Computed values

compound & symmetry & case & method & result \\
\hline
Li$_{3}$H$_{3}$I$_{2}$ClBr$_{3}$ & #8 & (001) plane strained biaxially by -0.5% & r²SCAN & maximum first-shell bond length around bromine 2.765 Å; lattice strain perpendicular to the (001) planes 0.214 % \\
IBrCl2 & P-1 & at 8 GPa & HSE06+D3 & maximum first-shell bond length around bromine 2.442 Å; volume change -31.75 % \\